wurtzite ZnO with Be on 8.33% of the cation sites, (0001) film at -2% biaxial strain, one quasi-random Zn44Be4O48 cell, uniform polarization reversal through the layered hexagonal structure; HSE06 on r2SCAN+rVV10 geometries; computed band gap (at the transition state): 2.88 eV
zinc blende Al0.75Sc0.25N with Zn on 8.33% of the cation sites and Ti on 8.33% of the cation sites, stress-free, one quasi-random Al28Sc12Ti4Zn4N48 cell; DFT-r2SCAN (remark: the same calculation in HSE06 missed its lab check); computed band gap (counting any defect levels): 2.20 eV
α-PbO<sub>2</sub>-type polymorph of TiO<sub>2</sub> with 2 substitutional In (Ti site) and 1 O vacancy per 16 TiO<sub>2</sub> units, lowest arrangement found, stress-free, space group P1; HSE06 on r2SCAN+rVV10 geometries (remark: not checked against measurements; the α-PbO2-type cell's phonons weren't tested); computed band gap: 4.17 eV
t-Hf<sub>0.5</sub>Zr<sub>0.5</sub>O<sub>2</sub> (space group P42/nmc) with 6.25% Si on cation sites and 1.56% uncompensated V_O per O site, stress-free, one quasi-random Hf15Zr15Si2O63 cell; HSE06 on r2SCAN+rVV10 geometries (remark: not checked against measurements; the tetragonal cell is distorted, and is tetragonal only on average); computed band gap (counting any defect levels): 2.14 eV